{"compound": "HfTe2 (0001) (P-3m1)/Bi2OS2 (001) (P4/nmm)", "method": "r²SCAN+rVV10 with HSE06 band edges", "remark": "this method failed a lab check: a barrier's change between two metals on one substrate", "electron barrier [eV]": 0.04, "hole barrier [eV]": 0.62}
{"compound": "ML PbI2 supported on NbC (100)", "method": "r²SCAN+rVV10 with HSE06 band edges", "remark": "this method failed a lab check: a barrier's change between two contacts, against spectra", "electron barrier [eV]": -0.574}
{"compound": "monolayer BiOCl on Mo(111)", "method": "r²SCAN+rVV10 with HSE06 band edges", "remark": "this method failed a lab check: a barrier's change between two contacts, against spectra", "electron barrier [eV]": -0.70}
{"compound": "film of W on Cd2SeTe (001)", "method": "r²SCAN with HSE06 band edges", "remark": "this method failed a lab check: a barrier's change between two contacts on one III–V crystal; this method failed a lab check: a barrier's change between two nitrides or other such compounds on Si or Ge", "electron barrier [eV]": 0.40}
{"compound": "ML Bi2Te3 supported on 1T-TaS2", "method": "r²SCAN+rVV10 with HSE06 band edges", "remark": "this method failed a lab check: a barrier's change between two contacts, against spectra", "electron barrier [eV]": -0.058, "hole barrier [eV]": 0.496}
{"compound": "NbAs (001) (I41md)/BaHCl (001) (P4/nmm)", "method": "r²SCAN+rVV10 with HSE06 band edges", "remark": "this method failed a lab check: a barrier's change between two metals on one substrate", "electron barrier [eV]": 2.52, "hole barrier [eV]": 1.91}
{"compound": "4H-SiC covered by amorphous Ti0.8Be0.2O1.8", "method": "r²SCAN with hybrid band edges", "remark": "a learned potential made the glass; this method failed a lab check: barrier for electrons", "electron barrier [eV]": -0.369}
{"compound": "Nb2B3 (010) (Cmcm)/CrGeTe3 (0001) (R-3)", "method": "r²SCAN+rVV10 with HSE06 band edges", "remark": "this method failed a lab check: a barrier's change between two metals on one substrate", "electron barrier [eV]": 0.18, "hole barrier [eV]": 0.37}